Calculations on GaSe, doped with 10^18.5 cm⁻³ Zn, grown at 900 °C with anion share 0.7 with HSE06 defect energies yield an acceptor energy level of 0.270 eV.
Calculations on CuI grown at 291 °C (anion share 1) with Li at a doping level of 10^18.5 cm⁻³ with HSE (33% exact exchange) with PBEsol spin-orbit shift yield an acceptor energy level of 0.150 eV.
Calculations on Cu2O grown at 900 °C (anion share 1) with Na at a doping level of 10^18.5 cm⁻³ with VASP (PBEsol with hybrid band edges) yield an acceptor energy level of 0.145 eV.
Calculations on a 4H-SiC sample with 10^18.7 aluminum impurity atoms per cubic centimeter, grown at an anion share of 1 and a temperature of 1600 °C with HSE06 with charged-cell correction yield an acceptor energy level of 0.213 eV.
With VASP (PBEsol with hybrid band edges), we obtain for a sample of GeO2 with 10^15.6 Al and 10^16 F dopant atoms per cubic centimeter that was grown at 1300 °C (anion share 0.4, hydrogen pressure 10^−2.5 bar) before annealing at 700 °C (remark: hydrogen from H2 or its compound with the anion, whichever gives it the lower chemical potential) an acceptor energy level of 0.313 eV.
Calculations on GaN grown at 900 °C (anion share 1) with Mg at a doping level of 10^15.5 cm⁻³ with VASP (PBEsol) yield an acceptor energy level of 0.218 eV.
Calculations on Mg-doped CuScO2 (10^20.7 cm⁻³) grown at 1100 °C with an anion share of 0.7 and a Cu share of 1 with HSE06 with PBEsol spin-orbit and vibrational shifts yield an acceptor energy level of 0.256 eV.
Calculations on ZnTe grown at 1000 °C (anion share 0.5) with As at a doping level of 10^19.25 cm⁻³ with HSE (33% exchange) with PBEsol spin-orbit shift yield an acceptor energy level of 0.0481 eV.